Crystal & Functional & Remark & Surface migration energy by the hopping mechanism, easiest direction [eV] \\
\hline
one adsorbed Al atom on an Cu(111) substrate & r2SCAN+rVV10 & this method missed its lab check on barriers & 0.049 \\